Calculated properties

## iron rhodium gallium silicide (Fe4Rh2GaSi) in P-4m2
DFT-r2SCAN results
universal anisotropy index: 7.4

## vanadium platinum carbide (V3PtC) in R-3m
DFT-r2SCAN results
magnetic moment: 0.0 μB per atom

## CaSnF6 in R-3, Sb on Sn's site, in the growth that favours it most
r2SCAN with HSE06 band edges results
formation energy with Fermi level in mid gap: -0.40 eV

## Sr-Ca-Ga compound SrCa2Ga in Pnma
DFT-r2SCAN results
quadrupole coupling size (Ca): 2.79 MHz
highest NQR line (Ca): 0.588 MHz
field gradient Vzz (Ga): -5.04 ×10²¹ V/m²
field gradient's asymmetry (Ga): 0.70
quadrupole coupling size (Ga): 20.9 MHz
highest NQR line (Ga): 11.3 MHz

## zinc-blende CdS, Cr interstitial
DD-RSH-CAM results
remark: further charges may be stable
transition level above valence band (+2/+1): 1.77 eV
transition level below conduction band (+2/+1): 0.92 eV

## MnHfN2 in I41/amd
r2SCAN + SOC results
orbital moments (spins along c, Mn): 0.002 μB
orbital moments (spins along c, Hf): -0.010 μB
orbital moments (spins along c, N): 0.002 μB
orbital moments (spins along a, Mn): 0.004 μB
orbital moments (spins along a, Hf): -0.004 μB
orbital moments (spins along a, N): 0.000 μB

## Y2O3/Si interface
DFT-r2SCAN results
remark: a learned potential made the glass; this method failed its lab check
insulator density: 4.978 g/cm³
insulator's optical permittivity: 3.784

## Yb3Ge5 on top of InP(110)
DFT-r2SCAN results
interface energy: 0.00 J/m²

## ordered Ba0.25Sr0.25Ca0.5 in Cm
DFT-r2SCAN results
resistivity times mean free path along worst axis: 135 ×10⁻¹⁶ Ω m²
spin polarisation of current: 22 %

## TeSO5 in P-1, holes
r2SCAN + SOC results
remark: The holes are so heavy that they may hop rather than move in bands, which the calculation assumes
highest power factor over relaxation time (900 K): 3.1 ×10¹⁰ W/(m K² s)

## V2FePt9 in P4/mmm
r2SCAN + SOC results
orbital moments (spins along c, Fe): 0.078 μB
orbital moments (spins along a, Fe): 0.062 μB

## AgAsO2 in C2
DFT-r2SCAN results
rms displacement at 298 K (Ag, a): 0.118 Å
rms displacement at 298 K (Ag, b): 0.164 Å
rms displacement at 298 K (Ag, c): 0.136 Å
rms displacement at 298 K (As, a): 0.102 Å
rms displacement at 298 K (As, b): 0.101 Å
rms displacement at 298 K (As, c): 0.103 Å

## PrBO3 in Pnma, interstitial B, in the growth that favours it most
r2SCAN with HSE06 band edges results
remark: further charges may be stable
formation energy with Fermi level in mid gap: 2.29 eV

## Ba-Y-Ru compound BaY3Ru in Pmma, 99Ru Mössbauer spectroscopy
DFT-r2SCAN results
quadrupole coupling (Ru): -0.77 mm/s
field gradient Vzz (Ru): -9.92 ×10²¹ V/m²
field gradient's asymmetry (Ru): 0.37

## Nb0.7La0.3O2.2/AlGaAs2 interface
DFT-r2SCAN results
remark: a learned potential made the glass; this method failed its lab check
insulator density: 4.814 g/cm³
insulator's optical permittivity: 4.197

## AlHfO glass (atomic ratio Al:Hf:O = 25:12.5:62.5), Cu dopant on an Al site, mean value for the sites sampled
DFT-HSE06 results
remark: this method missed its lab check; a learned potential made the glass; only 1 of 6 sites gave a value
vertical level above valence band (charge 0 to +1): -0.20 eV
vertical level below conduction band (charge 0 to +1): 6.17 eV

## Mg-Pd-Au compound Mg3Pd4Au in Pmmm, 197Au Mössbauer spectroscopy
DFT-r2SCAN results
quadrupole splitting (Au): 0.91 mm/s
field gradient Vzz (Au): 8.23 ×10²¹ V/m²
field gradient's asymmetry (Au): 0.48

## Mg-Zn-In compound Mg6ZnIn5 in P2/m
DFT-r2SCAN results
colour CIELAB (b*): 0.00

## Zr-Ir-Ga compound ZrIrGa4 in Cmcm
DFT-r2SCAN results
quadrupole coupling size (Ir): 291 MHz
highest NQR line (Ir): 146 MHz

## IrBiP in P21/c
DFT-r2SCAN results
field gradient Vzz (Ir): 11.5 ×10²¹ V/m²
field gradient's asymmetry (Ir): 0.58
quadrupole coupling size (Ir): 227 MHz
highest NQR line (Ir): 120 MHz

## Y5Co2Al in I4/mcm
DFT-r2SCAN results
mean Bader charge (Y): 1.29 e
mean Bader charge (Co): -1.97 e
mean Bader charge (Al): -2.50 e

## Ca6AuIn5 in Cmmm
DFT-r2SCAN results
field gradient Vzz (Au): -5.56 ×10²¹ V/m²
field gradient's asymmetry (Au): 0.46
quadrupole coupling size (Au): 73.5 MHz
highest NQR line (Au): 38.0 MHz

## La2RuOsP2O2 in P-4m2, 189Os Mössbauer spectrum
DFT-r2SCAN results
quadrupole coupling (Os): 16.06 mm/s
field gradient Vzz (Os): 22.6 ×10²¹ V/m²
field gradient's asymmetry (Os): 0.00

## Au2Bi3 in C2/c, 197Au Mössbauer spectrum
r2SCAN+rVV10 results
quadrupole splitting (Au): -0.16 mm/s
field gradient Vzz (Au): -1.36 ×10²¹ V/m²
field gradient's asymmetry (Au): 0.75